Calculated properties

Q: What does HSE06 give for interstitial H in amorphous In-Sn oxide (In:Sn = 1:1) (Fermi level at the conduction band minimum, against ½H2) (remark: a learned potential made the glass; not checked against measurements)?
A: The standard deviation of the site-dependent formation energy for the charge state q = +1 is 0.23 eV and the standard deviation of E_form across sites for q = -1 (only the hydride included at q = -1) is 0.28 eV.

Task: estimate the r²SCAN result for H_O in a-InMgO (In:Mg = 5:1) (EF at the CBM, chemical potentials referenced to ½O2 and ½H2) (remark: a learned potential made the glass; not checked against measurements).
Answer: standard deviation of the site-dependent formation energy for the charge state q = +1 0.31 eV